At the r2SCAN meta-GGA level, Al7P4Sb2As [P1] shows a harmonic mean of the directional hole effective masses of 0.401 m_e, a Hill-averaged shear modulus GH of 44.52 GPa, a Hill Young's modulus EH of 111.9 GPa, an energy of mixing ΔE_mix (reference states: Al7P4Sb3 and Al7P4As3, both in space group R3) of 5.828 meV atom⁻¹, a Poisson's ratio (Voigt–Reuss–Hill average) of 0.257 and a HV (empirical estimate) of 6.722 GPa.
According to DFT-LDA, Sn3PbSe4 [No. 6] has a harmonic mean of the directional hole effective masses of 0.116 m_e.
At the SCAN+rVV10 level, CsClF2 [No. 58] shows a harmonic mean of the directional hole effective masses of 4.503 m_e.
At the DFT (PBEsol) level, CsRbBr2F12 [R-3m] (remark: doubtful) shows a harmonic mean of the directional hole effective masses of 7.770 m_e.
According to DFT (PBEsol), RuFe5Ti3Si3 [No. 44] (remark: doubtful: the gap is so narrow that the bands may be inverted) has a harmonic mean of the directional hole effective masses of 0.330 m_e.
According to vdW-DF-C09, BiSrSe2F [No. 129] has a harmonic mean of the directional hole effective masses of 0.217 m_e.
According to DFT-LDA, VYO4 [No. 141] has a harmonic mean of the directional hole effective masses of 4.118 m_e.
According to r2SCAN+D3(BJ), a free-standing 2D crystal of ZrSe2 [No. 186] (1L) has a harmonic mean of the directional hole effective masses of 0.200 m_e.
According to rVV10, Sn3Cl8 [No. 14] has a harmonic mean of the directional hole effective masses of 1.476 m_e.
At the r2SCAN meta-GGA level, Cu2SiSSe2 [No. 36] shows a harmonic mean of the directional hole effective masses of 0.677 m_e.
At the DFT-LDA level, GaAl5Si6P6 [No. 8] shows a harmonic mean of the directional hole effective masses of 0.303 m_e.
According to BEEF-vdW, Al2Si2S5O [Cm] (remark: doubtful) has a harmonic mean of the directional hole effective masses of 0.647 m_e.
At the r2SCAN+rVV10 level, InSbGeTe4 [R3m] (remark: doubtful: the gap is so narrow that the bands may be inverted) shows a harmonic mean of the directional hole effective masses of 0.272 m_e.
At the DFT (PBEsol) level, Au3AgCs6I2 [No. 5] shows a harmonic mean of the directional hole effective masses of 1.952 m_e and an energy of mixing ΔE_mix (reference states: Cs3Au2I and Cs3Ag2I, both in space group C2/c) of 0.375 meV atom⁻¹.
According to r2SCAN+D3(BJ), Pd2ZrO6 [No. 162] has a harmonic mean of the directional hole effective masses of 1.421 m_e.
At the r2SCAN meta-GGA level, Sc4Ga2AlBN8 [P1] (remark: doubtful) shows a harmonic mean of the directional hole effective masses of 1.172 m_e.
According to DFT (PBEsol), Ag3LiCl4 [No. 121] has a harmonic mean of the directional hole effective masses of 1.165 m_e, a Hill-averaged shear modulus GH of 3.30 GPa, a Hill Young's modulus EH of 9.59 GPa, an elastic modulus C11 of 35.69 GPa and an elastic modulus C12 of 32.17 GPa.
According to TM, a free-standing 2D crystal of RhBiBr6 [No. 5] (1L) (remark: doubtful) has a harmonic mean of the directional hole effective masses of 4.935 m_e.
At the SCAN level, a sheet of 2H-MoSSe [P63mc] (1 layer) (remark: doubtful) shows a harmonic mean of the directional hole effective masses of 0.598 m_e.
At the DFT (PBEsol) level, CaMg3Ge8O20 [Pm] (remark: doubtful) shows a harmonic mean of the directional hole effective masses of 2.573 m_e.
According to PBEsol+D3(BJ), AlGaGe2Se2 [P2/m] has a harmonic mean of the directional hole effective masses of 0.171 m_e.
According to r2SCAN+D3(BJ), SrBaSI2 [No. 1] has a harmonic mean of the directional hole effective masses of 0.867 m_e and an energy of mixing ΔE_mix (reference states: Sr2SI2 and Ba2SI2, both in space group R-3m) of 6.849 meV atom⁻¹.
At the r2SCAN+rVV10 level, a sheet of Ta2Cr2O11 [R-3m] (2 layers) (remark: doubtful) shows a harmonic mean of the directional hole effective masses of 1.474 m_e.
At the DFT (PBEsol) level, Tl2YRbI6 [No. 146] shows a harmonic mean of the directional hole effective masses of 0.838 m_e, a Hill-averaged shear modulus GH of 2.44 GPa, a Hill Young's modulus EH of 6.86 GPa, an elastic modulus C11 of 17.28 GPa, an elastic modulus C12 of 14.13 GPa and an elastic modulus C13 of 9.88 GPa.
At the r2SCAN meta-GGA level, GaAuZr [No. 216] shows a harmonic mean of the directional hole effective masses of 0.557 m_e.
According to r2SCAN meta-GGA, In2GaN3 [No. 44] has a harmonic mean of the directional hole effective masses of 0.129 m_e.
According to r2SCAN+D3(BJ), Bi3InSSeTe4 [No. 8] (remark: doubtful) has a harmonic mean of the directional hole effective masses of 0.301 m_e.
At the DFT-LDA level, CsPb2F5 [I4/mmm] shows a harmonic mean of the directional hole effective masses of 0.790 m_e.
According to DFT (PBEsol), NbLiSe3 [No. 148] (remark: doubtful: the gap is so narrow that the bands may be inverted) has a harmonic mean of the directional hole effective masses of 0.289 m_e.
According to GLLB-SC, ReSeTe [P-1] has a harmonic mean of the directional hole effective masses of 0.574 m_e.
At the DFT-LDA level, HfS3 [No. 11] shows a harmonic mean of the directional hole effective masses of 0.636 m_e.
According to HSE06 hybrid DFT, Mg6TeSe5 [No. 12] (remark: doubtful) has a harmonic mean of the directional hole effective masses of 0.602 m_e.